Computed values

r2SCAN run on PbSbO2Cl in Cmcm finished: √⟨u_a²⟩ of O at 298 K = 0.095 Å, rms displacement of O along the b axis at 298 K = 0.119 Å, 298 K rms displacement ⟨u_c²⟩^(1/2) of oxygen atoms = 0.096 Å, √⟨u_a²⟩ of Cl at 298 K = 0.135 Å, rms displacement of Cl along the b axis at 298 K = 0.154 Å, 298 K rms displacement ⟨u_c²⟩^(1/2) of chlorine atoms = 0.119 Å
r2SCAN run on MnSn₂ in I4/mcm finished: 298 K rms displacement ⟨u_c²⟩^(1/2) of manganese atoms = 0.089 Å, Mn RMS displacement ⊥ c at 298 K = 0.091 Å, 298 K rms displacement ⟨u_c²⟩^(1/2) of tin atoms = 0.108 Å, Sn RMS displacement ⊥ c at 298 K = 0.102 Å
r2SCAN+U run on Na2MnCl4 in Pbam finished: √⟨u_a²⟩ of Cl at 298 K = 0.134 Å, rms displacement of Cl along the b axis at 298 K = 0.137 Å, 298 K rms displacement ⟨u_c²⟩^(1/2) of chlorine atoms = 0.131 Å
r2SCAN run on Y2Si4CN6 in P21/c finished: √⟨u_a²⟩ of C at 298 K = 0.058 Å, rms displacement of C along the b axis at 298 K = 0.055 Å, 298 K rms displacement ⟨u_c²⟩^(1/2) of carbon atoms = 0.058 Å, √⟨u_a²⟩ of N at 298 K = 0.070 Å, rms displacement of N along the b axis at 298 K = 0.085 Å, 298 K rms displacement ⟨u_c²⟩^(1/2) of nitrogen atoms = 0.070 Å